First-principles data

Task: estimate the HISS result for oxygen vacancy with incorporated nitrogen near the interface between amorphous Al<sub>2</sub>O<sub>3</sub> and the amorphous InGaZn<sub>4</sub>O<sub>7</sub> beneath it (0.2 Å from interface 1 on the amorphous Al<sub>2</sub>O<sub>3</sub> side) (remark: one site in one model; shallow levels aren't counted; includes a wider rearrangement of the stack; a charge that is stable in HSE06 wasn't tried in r2SCAN).
Answer: stable charge with the Fermi level at the VBM of amorphous InGaZn4O7 3 e and stable charge with the Fermi level at the CBM of amorphous InGaZn4O7 -1 e

Task: estimate the HSE06 result for Ga_Hf near the a-HfO<sub>2</sub>/a-InGaZn<sub>4</sub>O<sub>7</sub> interface (z = 6.1 Å into a-HfO<sub>2</sub> (z = 0 at interface 1), bonding neighbors: 7 O) (remark: one site in one model; shallow levels aren't counted; includes a wider rearrangement of the stack).
Answer: stable charge with the Fermi level at the VBM of amorphous InGaZn4O7 1 e and stable charge with the Fermi level at the CBM of amorphous InGaZn4O7 -1 e